Compound & Symmetry & System & Theory & Remark & ⁹¹Zr dipolar hyperfine term T (A∥ = a$_{iso}$ + 2T) [MHz] \\
\hline
monoclinic ZrO$_{2}$ & - & $\mathrm{S_{O}}$, charge +1, spin 1/2, on the O site with 3 Zr at a mean 2.09 Å, about C1 symmetry, nucleus: Zr with 6 O at 2.06 to 2.27 Å and 1 S at 2.45 Å, 2.45 Å from the atom with the most spin & DD-PBE0 on HSE06 geometries & this charge is never the stable one; the isotropic part lacks core polarization & -3.18 \\
HfZrO4 & Pc & C on O's site next to Mg on Hf's site, polar orthorhombic phase, Hf and Zr in alternate (001) planes, charge -1, spin 1/2, on the O site with 2 Hf and 1 Zr at a mean 2.11 Å, about C1 symmetry, nucleus: Zr with 7 O at 2.02 to 2.28 Å and 1 C at 2.54 Å, 2.54 Å from the atom with the most spin & DD-PBE0 on HSE06 geometries & the isotropic part lacks core polarization & -1.36 \\